First-principles data

[HSE] BaCuBr4 (I-4m2): max. abs. magnetic moment per Cu atom (within atomic spheres) = 0.54 μB
[r²SCAN] FeB (No. 141): interband contribution to ε_2 at 0.5 eV = 89, interband contribution to ε_2 at 0.75 eV = 44, interband contribution to ε_2 at 1 eV = 25, interband contribution to ε_2 at 1.25 eV = 22, interband contribution to ε_2 at 1.5 eV = 23, interband contribution to ε_2 at 2 eV = 16
[r²SCAN] Ti₅HfN₆ (No. 12): absorption cross section per particle volume (C_abs/V) for a small sphere immersed in water, 400 to 700 nm = 48 μm²/μm³, absorption cross section per particle volume (C_abs/V) for a small sphere immersed in water, 700 to 1350 nm = 1.5 μm²/μm³
[r²SCAN] Cu₂EuCaSb₂ (No. 164): reflectivity at 450 nm = 50 %, reflectivity at 550 nm = 53 %, reflectivity at 633 nm = 48 %, reflectivity at 650 nm = 47 %
[r²SCAN] Ru₅Ta₂MgB₂ (No. 127): Mg-site V_zz = -0.36 ×10²¹ V/m², electric field gradient asymmetry η at the magnesium nucleus = 0.00, absolute value of the nuclear quadrupole coupling constant of magnesium = 1.71 MHz, highest nuclear quadrupole resonance frequency of magnesium = 0.513 MHz, Ta-site V_zz = 3.63 ×10²¹ V/m², electric field gradient asymmetry η at the tantalum nucleus = 0.90
[r²SCAN] Cm₃CoAl₃Ge₂ (No. 189): Cm 6d orbital occupancy per atom = 2.4, occupied Cm 6d band center relative to the Fermi level = -2.88 eV, Cm 5f orbital occupancy per atom = 7.1, occupied Cm 5f band center relative to the Fermi level = -3.53 eV, cobalt 3d occupation number per atom = 7.9, centroid of the occupied Co 3d PDOS (E_F = 0) = -1.68 eV
[r2SCAN+rVV10] ZrRb₃Se₃ (No. 12): hole effective mass at 12° from the c* axis = 2.7 m_0, hole effective mass at 12° from the a axis = 3.3 m_0
[r²SCAN] Au₄IrY₅ (No. 123): yttrium 4d occupation number per atom = 2.1, centroid of the occupied Y 4d PDOS (E_F = 0) = -2.67 eV, iridium 5d occupation number per atom = 8.1, centroid of the occupied Ir 5d PDOS (E_F = 0) = -2.44 eV, gold 5d occupation number per atom = 9.6, centroid of the occupied Au 5d PDOS (E_F = 0) = -5.09 eV